Compound  Space group  Theory  Mean atomic volume [A^3/atom]
Sc2In2P3F3  C2  DFT (PBEsol)  20.0
TaNiGa  P-62m  vdW-DF3-opt1  13.9
BaLi4GeSi2  P4/mmm  BEEF-vdW  21.9
RbPbIBr2  Cmc21  DFT (r2SCAN)  39.3